1. SrSc2O4 (Pnma, orthorhombic), magnesium incorporated on the scandium sublattice (MgSc), Wyckoff site 4c, atomic coordinates 0.07, 0.25, 0.39: r2SCAN with HSE06 band edges zero-phonon energy for electron capture at a centre of charge 0 4.23 eV, relaxation energy for electron capture in charge state 0 1.24 eV, ⟨ħω⟩ (e⁻ capture, initial q = 0) 58 meV, lower bound on the electron–phonon coupling strength (Huang–Rhys S) for electron capture at defect charge 0 21.2, classical electron capture barrier ΔEb (initial charge 0) 1.80 eV, luminescence peak if a centre of charge 0 captures an electron radiatively 2.99 eV
2. ZnO, beryllium hopping between interstitial positions, q = +2: RPA+ on r2SCAN's orbitals (remark: this method missed its lab check) ΔEm for migration in the (0 0 1) plane 0.72 eV